Calculations on the reaction CH3CC* + O* → CH2CC* + OH* on Ru(0001) with optB88-vdW//rev-vdW-DF2 (remark: the same calculation in rev-vdW-DF2 missed its lab check) yield a transition-state energy relative to the separately adsorbed reactants of 1.51 eV.
Calculations on the N2H4* + Cl* → NH2NH* + HCl* step on the (110) surface of Mo with RPBE//rev-vdW-DF2 (remark: only an estimate, as no saddle converged) yield a transition-state energy relative to the separately adsorbed reactants of 1.99 eV.